Calculated properties

compound, case, functional, remark, per-bond log10 TST rate (rate in s⁻¹) for 1 M etchant at T = 80 °C
wet chemical oxidation of the Si-Si bond in silicon (cluster model SiH₂(OH)-SiH₂SiH₃) by aqueous HO₂⁻, "3 further explicit waters, etchant at 1 mol/L, multistep oxidation", r²SCAN-D4/SMD//B3LYP-D4, this method missed its lab check; the change with temperature is unreliable, 8.4
oxidation of the Ge–H bond in the SiGe cluster model Ge(SiH₃)(OH)₂–H by HO₂⁻ in water, "3 further explicit waters, etchant at 1 mol/L, one-step oxidation", PBE0-D3(BJ)/SMD//B3LYP-D4, this method missed its lab check; the change with temperature is unreliable; ωB97M-V's barriers for Ge and SiGe are far above those from measured etch rates, -1.4